Relaxed structures from a DFT study of these cases:
- a 2-atom Mn cluster on bare NiSi(010), in the setting Pnma, whose b is the shortest axis
- a single Mn adatom on bare NiSi(010), in the setting Pnma, whose b is the shortest axis
- a 3-atom Mn cluster on bare NiSi(010), in the setting Pnma, whose b is the shortest axis

They can include metastable forms and reference structures, such as a clean host or a free molecule. Learned potentials proposed many of the starting structures, and made any amorphous part.

A slab (MnNi40Si40, net moment 4 μB), relaxed in r2SCAN+rVV10 with the first 32 atoms held:
81
Lattice="10.1792 0 0 0 11.0949 0 0 0 25.1" pbc="T T F"
Si 4.181 0.468 2
Si 9.271 0.468 2
Si 1.636 2.305 2
Si 6.726 2.305 2
Ni 5.048 3.819 2
Ni 10.138 3.819 2
Ni 2.504 4.502 2
Ni 7.593 4.502 2
Si 4.181 6.016 2
Si 9.271 6.016 2
Si 1.636 7.853 2
Si 6.726 7.853 2
Ni 5.048 9.367 2
Ni 10.138 9.367 2
Ni 2.504 10.049 2
Ni 7.593 10.049 2
Ni 2.586 1.046 3.674
Ni 7.676 1.046 3.674
Ni 0.041 1.728 3.674
Ni 5.131 1.728 3.674
Si 3.453 3.242 3.674
Si 8.543 3.242 3.674
Si 0.908 5.079 3.674
Si 5.998 5.079 3.674
Ni 2.586 6.593 3.674
Ni 7.676 6.593 3.674
Ni 0.041 7.276 3.674
Ni 5.131 7.276 3.674
Si 3.453 8.79 3.674
Si 8.543 8.79 3.674
Si 0.908 10.627 3.674
Si 5.998 10.627 3.674
Si 4.183 5.879 5.222
Si 9.273 5.86 5.205
Si 1.646 8.006 5.215
Si 6.719 8.002 5.203
Ni 5.01 9.447 5.336
Ni 10.111 9.458 5.345
Si 4.167 0.558 5.429
Si 9.256 0.562 5.427
Si 1.618 2.207 5.433
Si 6.704 2.225 5.404
Ni 5.028 3.742 5.366
Ni 10.117 3.729 5.384
Ni 2.478 4.413 5.359
Ni 7.559 4.411 5.351
Ni 2.482 10.137 5.384
Ni 7.571 10.133 5.361
Ni 7.679 6.607 6.638
Ni 2.594 6.62 6.682
Ni 0.049 7.259 6.653
Ni 5.138 7.27 6.693
Si 0.891 5.156 6.922
Si 5.98 5.154 6.927
Si 8.528 8.708 6.894
Si 3.46 8.746 6.956
Si 5.989 10.535 7.131
Ni 2.539 1.086 7.246
Ni 7.628 1.083 7.171
Ni 5.117 1.692 7.208
Si 3.497 3.297 7.161
Si 8.507 3.296 7.169
Si 0.886 10.575 7.171
Ni 10.146 1.673 7.271
Ni 2.474 4.886 8.514
Ni 7.551 4.961 8.545
Ni 10.081 8.965 8.528
Si 1.585 2.723 8.621
Ni 10.049 4.134 8.567
Ni 4.964 4.204 8.61
Si 4.232 6.427 8.635
Si 9.389 6.373 8.598
Si 6.82 7.442 8.603
Si 1.721 7.523 8.6
Ni 5.045 8.982 8.591
Ni 7.533 9.649 8.61
Ni 2.416 9.747 8.589
Si 9.166 0.053 8.735
Si 4.092 0.119 8.767
Si 6.701 2.797 8.774
Mn 6.369 0.519 9.53

A slab (MnNi40Si40, net moment 3.7 μB), relaxed in RPBE with the first 32 atoms held:
81
Lattice="10.1792 0 0 0 11.0949 0 0 0 25.1" pbc="T T F"
Si 4.181 0.468 2
Si 9.271 0.468 2
Si 1.636 2.305 2
Si 6.726 2.305 2
Ni 5.048 3.819 2
Ni 10.138 3.819 2
Ni 2.504 4.502 2
Ni 7.593 4.502 2
Si 4.181 6.016 2
Si 9.271 6.016 2
Si 1.636 7.853 2
Si 6.726 7.853 2
Ni 5.048 9.367 2
Ni 10.138 9.367 2
Ni 2.504 10.049 2
Ni 7.593 10.049 2
Ni 2.586 1.046 3.674
Ni 7.676 1.046 3.674
Ni 0.041 1.728 3.674
Ni 5.131 1.728 3.674
Si 3.453 3.242 3.674
Si 8.543 3.242 3.674
Si 0.908 5.079 3.674
Si 5.998 5.079 3.674
Ni 2.586 6.593 3.674
Ni 7.676 6.593 3.674
Ni 0.041 7.276 3.674
Ni 5.131 7.276 3.674
Si 3.453 8.79 3.674
Si 8.543 8.79 3.674
Si 0.908 10.627 3.674
Si 5.998 10.627 3.674
Si 4.19 5.924 5.317
Si 9.285 5.905 5.301
Si 1.654 7.962 5.312
Si 6.729 7.961 5.301
Ni 5.02 3.737 5.437
Ni 10.113 3.724 5.44
Ni 2.477 4.411 5.418
Ni 7.564 4.41 5.421
Ni 5.013 9.456 5.417
Ni 10.113 9.46 5.413
Ni 7.567 10.14 5.426
Si 4.176 0.601 5.52
Si 9.267 0.601 5.516
Si 1.627 2.165 5.523
Si 6.71 2.189 5.481
Ni 2.476 10.145 5.456
Ni 7.7 6.609 6.827
Ni 0.068 7.254 6.845
Ni 2.611 6.618 6.869
Ni 5.156 7.268 6.879
Si 8.545 8.762 7.042
Si 0.903 5.095 7.074
Si 5.994 5.103 7.067
Si 3.463 8.792 7.1
Ni 7.644 1.097 7.307
Si 3.476 3.362 7.303
Si 8.53 3.356 7.306
Si 0.877 10.52 7.319
Si 6.006 10.485 7.291
Ni 2.545 1.089 7.411
Ni 5.12 1.699 7.366
Ni 10.165 1.671 7.43
Ni 10.054 4.142 8.82
Ni 4.966 4.212 8.832
Ni 2.455 4.931 8.801
Ni 7.545 4.985 8.812
Ni 10.074 8.933 8.802
Ni 5.028 8.964 8.848
Ni 2.416 9.735 8.826
Si 1.615 2.702 8.872
Si 9.426 6.4 8.859
Si 4.262 6.46 8.9
Si 6.831 7.394 8.861
Si 1.753 7.483 8.864
Ni 7.543 9.599 8.861
Si 9.162 0.082 8.959
Si 4.101 0.152 8.981
Si 6.74 2.785 8.966
Mn 6.373 0.528 9.671

A slab (Mn2Ni40Si40, net moment 0.2 μB), relaxed in r2SCAN+rVV10 with the first 32 atoms held:
82
Lattice="10.1792 0 0 0 11.0949 0 0 0 25.1" pbc="T T F"
Si 4.181 0.468 2
Si 9.271 0.468 2
Si 1.636 2.305 2
Si 6.726 2.305 2
Ni 5.048 3.819 2
Ni 10.138 3.819 2
Ni 2.504 4.502 2
Ni 7.593 4.502 2
Si 4.181 6.016 2
Si 9.271 6.016 2
Si 1.636 7.853 2
Si 6.726 7.853 2
Ni 5.048 9.367 2
Ni 10.138 9.367 2
Ni 2.504 10.049 2
Ni 7.593 10.049 2
Ni 2.586 1.046 3.674
Ni 7.676 1.046 3.674
Ni 0.041 1.728 3.674
Ni 5.131 1.728 3.674
Si 3.453 3.242 3.674
Si 8.543 3.242 3.674
Si 0.908 5.079 3.674
Si 5.998 5.079 3.674
Ni 2.586 6.593 3.674
Ni 7.676 6.593 3.674
Ni 0.041 7.276 3.674
Ni 5.131 7.276 3.674
Si 3.453 8.79 3.674
Si 8.543 8.79 3.674
Si 0.908 10.627 3.674
Si 5.998 10.627 3.674
Si 4.177 5.854 5.192
Si 9.274 5.87 5.217
Si 1.627 7.996 5.205
Si 6.736 8.02 5.205
Ni 2.465 4.406 5.344
Ni 10.1 9.455 5.337
Si 4.162 0.556 5.417
Si 9.25 0.57 5.444
Si 1.613 2.216 5.416
Si 6.711 2.194 5.449
Ni 5.03 3.726 5.367
Ni 10.115 3.736 5.382
Ni 7.57 4.404 5.351
Ni 5.021 9.467 5.357
Ni 2.48 10.132 5.366
Ni 7.568 10.148 5.395
Ni 2.595 6.594 6.64
Ni 5.142 7.255 6.617
Ni 7.687 6.628 6.654
Ni 0.047 7.261 6.68
Si 0.904 5.147 6.931
Si 5.994 5.161 6.883
Si 3.442 8.693 6.878
Si 8.55 8.748 6.943
Si 3.437 3.33 7.148
Si 0.924 10.519 7.143
Ni 2.559 1.085 7.171
Ni 0.012 1.686 7.24
Ni 5.068 1.68 7.22
Si 8.542 3.297 7.178
Si 5.944 10.58 7.205
Ni 7.607 1.101 7.311
Ni 7.541 4.929 8.524
Ni 4.988 8.893 8.534
Ni 4.989 4.213 8.595
Ni 10.025 4.225 8.599
Ni 2.491 4.958 8.579
Si 4.305 6.428 8.592
Si 9.309 6.45 8.633
Si 1.69 7.356 8.628
Si 6.836 7.502 8.596
Ni 10.127 8.941 8.587
Ni 2.42 9.545 8.616
Ni 7.507 9.738 8.585
Si 6.641 2.735 8.733
Si 9.212 0.092 8.77
Si 1.549 2.795 8.771
Si 4.07 11.036 8.87
Mn 1.36 0.482 9.536
Mn 3.862 2.245 9.584

A slab (Mn2Ni40Si40, net moment 8 μB), relaxed in r2SCAN+rVV10 with the first 32 atoms held:
82
Lattice="10.1792 0 0 0 11.0949 0 0 0 25.1" pbc="T T F"
Si 4.181 0.468 2
Si 9.271 0.468 2
Si 1.636 2.305 2
Si 6.726 2.305 2
Ni 5.048 3.819 2
Ni 10.138 3.819 2
Ni 2.504 4.502 2
Ni 7.593 4.502 2
Si 4.181 6.016 2
Si 9.271 6.016 2
Si 1.636 7.853 2
Si 6.726 7.853 2
Ni 5.048 9.367 2
Ni 10.138 9.367 2
Ni 2.504 10.049 2
Ni 7.593 10.049 2
Ni 2.586 1.046 3.674
Ni 7.676 1.046 3.674
Ni 0.041 1.728 3.674
Ni 5.131 1.728 3.674
Si 3.453 3.242 3.674
Si 8.543 3.242 3.674
Si 0.908 5.079 3.674
Si 5.998 5.079 3.674
Ni 2.586 6.593 3.674
Ni 7.676 6.593 3.674
Ni 0.041 7.276 3.674
Ni 5.131 7.276 3.674
Si 3.453 8.79 3.674
Si 8.543 8.79 3.674
Si 0.908 10.627 3.674
Si 5.998 10.627 3.674
Si 4.176 0.33 5.208
Si 9.277 0.301 5.207
Si 1.639 2.452 5.218
Si 6.721 2.461 5.194
Ni 5.008 3.91 5.345
Ni 2.47 9.964 5.344
Ni 10.116 3.922 5.358
Ni 2.477 4.587 5.389
Ni 7.578 4.589 5.359
Si 4.157 6.103 5.411
Si 9.252 6.133 5.45
Si 1.62 7.754 5.445
Si 6.706 7.761 5.417
Ni 5.026 9.286 5.365
Ni 10.113 9.268 5.397
Ni 7.562 9.946 5.366
Ni 7.682 1.061 6.63
Ni 2.591 1.06 6.686
Ni 0.047 1.697 6.661
Ni 5.141 1.729 6.657
Si 3.446 3.175 6.94
Si 8.531 3.162 6.889
Si 5.975 10.717 6.897
Si 0.912 10.669 6.95
Si 5.987 4.989 7.137
Si 0.899 5.043 7.183
Ni 7.62 6.638 7.224
Ni 5.112 7.221 7.168
Si 8.479 8.831 7.215
Si 3.497 8.911 7.152
Ni 2.564 6.647 7.257
Ni 10.156 7.23 7.317
Ni 10.079 3.428 8.518
Ni 7.527 10.506 8.544
Si 9.373 0.8 8.589
Si 4.205 0.993 8.644
Si 1.65 1.887 8.622
Si 6.851 1.911 8.594
Ni 5.04 3.385 8.582
Ni 2.382 4.108 8.602
Ni 7.538 4.127 8.597
Ni 10.05 9.665 8.586
Ni 2.493 10.459 8.585
Ni 4.959 9.914 8.665
Si 4.087 5.521 8.769
Si 9.185 5.614 8.76
Si 1.577 8.227 8.786
Si 6.577 8.386 8.877
Mn 3.9 7.833 9.509
Mn 6.378 6.073 9.559

A slab (Mn2Ni40Si40, net moment 0.4 μB), relaxed in r2SCAN+rVV10 with the first 32 atoms held:
82
Lattice="10.1792 0 0 0 11.0949 0 0 0 25.1" pbc="T T F"
Si 4.181 0.468 2
Si 9.271 0.468 2
Si 1.636 2.305 2
Si 6.726 2.305 2
Ni 5.048 3.819 2
Ni 10.138 3.819 2
Ni 2.504 4.502 2
Ni 7.593 4.502 2
Si 4.181 6.016 2
Si 9.271 6.016 2
Si 1.636 7.853 2
Si 6.726 7.853 2
Ni 5.048 9.367 2
Ni 10.138 9.367 2
Ni 2.504 10.049 2
Ni 7.593 10.049 2
Ni 2.586 1.046 3.674
Ni 7.676 1.046 3.674
Ni 0.041 1.728 3.674
Ni 5.131 1.728 3.674
Si 3.453 3.242 3.674
Si 8.543 3.242 3.674
Si 0.908 5.079 3.674
Si 5.998 5.079 3.674
Ni 2.586 6.593 3.674
Ni 7.676 6.593 3.674
Ni 0.041 7.276 3.674
Ni 5.131 7.276 3.674
Si 3.453 8.79 3.674
Si 8.543 8.79 3.674
Si 0.908 10.627 3.674
Si 5.998 10.627 3.674
Si 4.176 5.851 5.189
Si 9.274 5.866 5.215
Si 1.627 7.998 5.203
Si 6.734 8.023 5.205
Ni 2.463 4.402 5.349
Ni 10.1 9.458 5.343
Si 4.161 0.56 5.418
Si 9.249 0.573 5.443
Si 1.613 2.212 5.419
Si 6.711 2.19 5.449
Ni 5.032 3.726 5.367
Ni 10.113 3.733 5.386
Ni 7.569 4.399 5.357
Ni 5.018 9.472 5.364
Ni 2.479 10.133 5.371
Ni 7.567 10.149 5.398
Ni 2.592 6.592 6.639
Ni 5.137 7.258 6.616
Ni 7.685 6.626 6.653
Ni 0.045 7.261 6.679
Si 0.901 5.142 6.94
Si 5.99 5.161 6.89
Si 3.436 8.694 6.891
Si 8.547 8.749 6.952
Ni 2.567 1.089 7.18
Ni 0.015 1.682 7.243
Ni 5.075 1.686 7.222
Si 3.438 3.33 7.156
Si 8.541 3.288 7.189
Si 0.931 10.521 7.156
Si 5.939 10.586 7.217
Ni 7.608 1.099 7.317
Ni 7.54 4.915 8.525
Ni 4.986 8.899 8.54
Ni 4.994 4.21 8.602
Ni 10.028 4.216 8.611
Ni 2.488 4.951 8.584
Si 4.299 6.423 8.588
Si 9.302 6.441 8.627
Si 1.683 7.354 8.624
Si 6.831 7.509 8.589
Ni 10.126 8.949 8.591
Ni 2.42 9.539 8.639
Ni 7.508 9.746 8.592
Si 9.212 0.1 8.789
Si 6.64 2.724 8.756
Si 1.553 2.788 8.793
Si 4.063 11.032 8.895
Mn 1.357 0.483 9.544
Mn 3.877 2.243 9.594

A slab (Mn2Ni40Si40, net moment 7.4 μB), relaxed in RPBE with the first 32 atoms held:
82
Lattice="10.1792 0 0 0 11.0949 0 0 0 25.1" pbc="T T F"
Si 4.181 0.468 2
Si 9.271 0.468 2
Si 1.636 2.305 2
Si 6.726 2.305 2
Ni 5.048 3.819 2
Ni 10.138 3.819 2
Ni 2.504 4.502 2
Ni 7.593 4.502 2
Si 4.181 6.016 2
Si 9.271 6.016 2
Si 1.636 7.853 2
Si 6.726 7.853 2
Ni 5.048 9.367 2
Ni 10.138 9.367 2
Ni 2.504 10.049 2
Ni 7.593 10.049 2
Ni 2.586 1.046 3.674
Ni 7.676 1.046 3.674
Ni 0.041 1.728 3.674
Ni 5.131 1.728 3.674
Si 3.453 3.242 3.674
Si 8.543 3.242 3.674
Si 0.908 5.079 3.674
Si 5.998 5.079 3.674
Ni 2.586 6.593 3.674
Ni 7.676 6.593 3.674
Ni 0.041 7.276 3.674
Ni 5.131 7.276 3.674
Si 3.453 8.79 3.674
Si 8.543 8.79 3.674
Si 0.908 10.627 3.674
Si 5.998 10.627 3.674
Si 4.192 0.405 5.331
Si 9.286 0.356 5.307
Si 1.65 2.395 5.328
Si 6.71 2.388 5.314
Ni 5.013 3.894 5.416
Ni 10.117 3.92 5.427
Ni 7.57 4.582 5.414
Ni 5.022 9.287 5.421
Ni 2.48 9.976 5.424
Ni 7.57 9.952 5.422
Ni 2.471 4.586 5.455
Si 4.165 6.125 5.48
Si 9.264 6.162 5.535
Si 1.635 7.734 5.525
Si 6.713 7.735 5.478
Ni 10.109 9.271 5.461
Ni 7.707 1.064 6.842
Ni 2.615 1.066 6.912
Ni 0.057 1.706 6.862
Ni 5.17 1.694 6.953
Si 8.53 3.224 7.04
Si 6.011 10.633 7.033
Si 3.471 3.229 7.085
Si 0.92 10.625 7.101
Si 6.015 4.935 7.272
Si 0.885 5.004 7.327
Ni 7.635 6.655 7.324
Ni 5.122 7.205 7.27
Si 3.566 9.029 7.305
Ni 2.565 6.656 7.383
Si 8.465 8.893 7.354
Ni 10.163 7.238 7.468
Ni 10.051 3.445 8.784
Ni 2.389 4.108 8.828
Ni 10.049 9.654 8.816
Ni 7.528 10.546 8.836
Si 9.414 0.807 8.851
Si 6.801 1.829 8.888
Si 1.598 1.879 8.886
Ni 5.024 3.445 8.867
Ni 7.53 4.051 8.871
Ni 2.475 10.469 8.859
Si 4.048 1.228 9.047
Si 4.077 5.61 8.966
Si 9.138 5.66 8.968
Si 1.603 8.204 8.971
Si 6.476 8.449 9.045
Ni 4.976 10.196 8.977
Mn 6.377 6.116 9.627
Mn 3.944 7.95 9.562

A slab (Mn3Ni40Si40, net moment 12.7 μB), relaxed in r2SCAN+rVV10 with the first 32 atoms held:
83
Lattice="10.1792 0 0 0 11.0949 0 0 0 25.1" pbc="T T F"
Si 4.181 0.468 2
Si 9.271 0.468 2
Si 1.636 2.305 2
Si 6.726 2.305 2
Ni 5.048 3.819 2
Ni 10.138 3.819 2
Ni 2.504 4.502 2
Ni 7.593 4.502 2
Si 4.181 6.016 2
Si 9.271 6.016 2
Si 1.636 7.853 2
Si 6.726 7.853 2
Ni 5.048 9.367 2
Ni 10.138 9.367 2
Ni 2.504 10.049 2
Ni 7.593 10.049 2
Ni 2.586 1.046 3.674
Ni 7.676 1.046 3.674
Ni 0.041 1.728 3.674
Ni 5.131 1.728 3.674
Si 3.453 3.242 3.674
Si 8.543 3.242 3.674
Si 0.908 5.079 3.674
Si 5.998 5.079 3.674
Ni 2.586 6.593 3.674
Ni 7.676 6.593 3.674
Ni 0.041 7.276 3.674
Ni 5.131 7.276 3.674
Si 3.453 8.79 3.674
Si 8.543 8.79 3.674
Si 0.908 10.627 3.674
Si 5.998 10.627 3.674
Si 4.179 0.32 5.206
Si 9.273 0.303 5.194
Si 6.721 2.45 5.201
Si 1.64 2.464 5.21
Ni 5.012 3.912 5.343
Ni 2.471 9.956 5.335
Ni 7.555 9.951 5.342
Ni 10.112 3.93 5.366
Ni 2.477 4.595 5.394
Ni 7.575 4.586 5.361
Si 4.155 6.109 5.425
Si 9.248 6.123 5.44
Si 6.706 7.758 5.428
Ni 5.024 9.278 5.38
Ni 10.117 9.268 5.381
Si 1.623 7.743 5.463
Ni 7.691 1.046 6.64
Ni 0.051 1.702 6.629
Ni 2.595 1.065 6.663
Ni 5.142 1.714 6.652
Si 8.528 3.148 6.878
Si 3.45 3.174 6.925
Si 0.915 10.689 6.904
Si 5.994 10.706 6.902
Si 6.014 4.979 7.143
Si 8.501 8.872 7.145
Si 0.862 5.044 7.206
Ni 7.643 6.647 7.215
Ni 5.107 7.219 7.198
Si 3.447 8.896 7.151
Ni 2.544 6.651 7.31
Ni 10.166 7.23 7.274
Ni 10.071 3.361 8.528
Si 9.385 0.851 8.591
Si 4.185 0.995 8.641
Si 6.807 1.82 8.626
Si 1.681 1.887 8.615
Ni 5.037 3.352 8.574
Ni 7.503 4.025 8.607
Ni 2.381 4.114 8.581
Ni 10.072 9.728 8.591
Ni 4.921 9.907 8.634
Ni 2.462 10.482 8.578
Ni 7.567 10.49 8.577
Si 4.111 5.503 8.766
Si 9.157 5.508 8.87
Si 1.537 8.248 8.883
Si 6.515 8.398 8.921
Mn 3.884 7.807 9.525
Mn 6.427 6.052 9.554
Mn 8.853 7.823 9.559

A slab (Mn3Ni40Si40, net moment 12 μB), relaxed in r2SCAN+rVV10 with the first 32 atoms held:
83
Lattice="10.1792 0 0 0 11.0949 0 0 0 25.1" pbc="T T F"
Si 4.181 0.468 2
Si 9.271 0.468 2
Si 1.636 2.305 2
Si 6.726 2.305 2
Ni 5.048 3.819 2
Ni 10.138 3.819 2
Ni 2.504 4.502 2
Ni 7.593 4.502 2
Si 4.181 6.016 2
Si 9.271 6.016 2
Si 1.636 7.853 2
Si 6.726 7.853 2
Ni 5.048 9.367 2
Ni 10.138 9.367 2
Ni 2.504 10.049 2
Ni 7.593 10.049 2
Ni 2.586 1.046 3.674
Ni 7.676 1.046 3.674
Ni 0.041 1.728 3.674
Ni 5.131 1.728 3.674
Si 3.453 3.242 3.674
Si 8.543 3.242 3.674
Si 0.908 5.079 3.674
Si 5.998 5.079 3.674
Ni 2.586 6.593 3.674
Ni 7.676 6.593 3.674
Ni 0.041 7.276 3.674
Ni 5.131 7.276 3.674
Si 3.453 8.79 3.674
Si 8.543 8.79 3.674
Si 0.908 10.627 3.674
Si 5.998 10.627 3.674
Si 4.182 0.357 5.247
Si 9.279 0.431 5.29
Si 1.585 2.38 5.273
Si 6.745 2.393 5.27
Ni 10.104 3.866 5.345
Ni 10.125 9.32 5.318
Ni 7.582 10.028 5.339
Ni 5.047 3.882 5.359
Ni 2.482 4.548 5.365
Ni 7.598 4.558 5.369
Si 4.168 6.09 5.442
Si 9.247 6.102 5.407
Si 1.607 7.77 5.417
Si 6.722 7.831 5.393
Ni 5.016 9.306 5.391
Ni 2.487 9.963 5.363
Ni 2.59 1.054 6.744
Ni 7.703 1.084 6.825
Ni 5.131 1.719 6.77
Si 3.467 3.204 6.94
Si 0.902 10.629 6.887
Si 6.011 10.68 6.947
Ni 0.072 1.641 6.98
Si 8.568 3.213 6.97
Si 0.845 5.031 7.072
Si 6.136 5.022 7.087
Ni 0.034 7.237 7.129
Si 8.656 9.02 7.144
Ni 2.544 6.616 7.207
Ni 7.689 6.75 7.152
Si 3.337 8.786 7.204
Ni 5.096 7.248 7.252
Ni 5.123 3.635 8.514
Ni 4.9 9.65 8.544
Si 4.132 0.737 8.648
Si 1.832 2.116 8.63
Ni 2.449 4.306 8.553
Ni 2.393 10.398 8.556
Ni 10.156 3.555 8.65
Si 6.64 8.289 8.739
Ni 9.948 10.316 8.745
Ni 7.509 10.445 8.657
Si 6.4 1.59 8.796
Si 4.102 5.742 8.809
Si 8.884 1.389 8.947
Si 8.861 5.465 8.927
Si 1.201 8.519 8.893
Ni 7.646 3.489 8.98
Mn 6.466 5.911 9.405
Mn 1.039 6.122 9.417
Mn 8.975 7.911 9.411

A slab (Mn3Ni40Si40, net moment 10.7 μB), relaxed in RPBE with the first 32 atoms held:
83
Lattice="10.1792 0 0 0 11.0949 0 0 0 25.1" pbc="T T F"
Si 4.181 0.468 2
Si 9.271 0.468 2
Si 1.636 2.305 2
Si 6.726 2.305 2
Ni 5.048 3.819 2
Ni 10.138 3.819 2
Ni 2.504 4.502 2
Ni 7.593 4.502 2
Si 4.181 6.016 2
Si 9.271 6.016 2
Si 1.636 7.853 2
Si 6.726 7.853 2
Ni 5.048 9.367 2
Ni 10.138 9.367 2
Ni 2.504 10.049 2
Ni 7.593 10.049 2
Ni 2.586 1.046 3.674
Ni 7.676 1.046 3.674
Ni 0.041 1.728 3.674
Ni 5.131 1.728 3.674
Si 3.453 3.242 3.674
Si 8.543 3.242 3.674
Si 0.908 5.079 3.674
Si 5.998 5.079 3.674
Ni 2.586 6.593 3.674
Ni 7.676 6.593 3.674
Ni 0.041 7.276 3.674
Ni 5.131 7.276 3.674
Si 3.453 8.79 3.674
Si 8.543 8.79 3.674
Si 0.908 10.627 3.674
Si 5.998 10.627 3.674
Si 4.198 0.39 5.331
Si 1.586 2.361 5.344
Si 9.275 0.457 5.366
Si 6.745 2.359 5.351
Ni 5.039 3.897 5.436
Ni 10.097 3.883 5.414
Ni 2.474 4.564 5.424
Ni 5.019 9.29 5.45
Ni 10.12 9.315 5.377
Ni 2.495 9.962 5.422
Ni 7.576 10.007 5.412
Ni 7.578 4.572 5.45
Si 4.179 6.132 5.534
Si 9.244 6.144 5.486
Si 1.637 7.745 5.485
Si 6.727 7.769 5.488
Ni 2.594 1.054 6.868
Ni 5.146 1.713 6.93
Ni 7.72 1.095 6.989
Si 0.906 10.586 7.012
Ni 0.072 1.65 7.101
Si 3.448 3.241 7.071
Si 8.569 3.271 7.111
Si 6.022 10.64 7.068
Si 0.854 5.013 7.214
Ni 0.064 7.276 7.214
Si 6.154 4.886 7.303
Ni 7.688 6.733 7.303
Si 8.654 9.051 7.279
Ni 2.569 6.649 7.362
Ni 5.1 7.254 7.404
Si 3.373 8.877 7.357
Si 1.767 2.049 8.84
Ni 5.031 3.503 8.806
Ni 2.431 4.265 8.798
Ni 4.908 9.79 8.814
Ni 2.379 10.457 8.797
Si 4.055 0.926 8.908
Ni 10.13 3.567 8.881
Ni 9.965 10.334 8.941
Ni 7.503 10.446 8.891
Si 6.408 1.497 9.047
Si 4.091 5.742 9.011
Si 6.606 8.283 8.977
Si 1.218 8.493 9.078
Si 8.931 1.404 9.162
Ni 7.587 3.48 9.162
Si 8.796 5.45 9.364
Mn 6.423 5.932 9.537
Mn 0.96 6.136 9.521
Mn 8.949 7.881 9.486
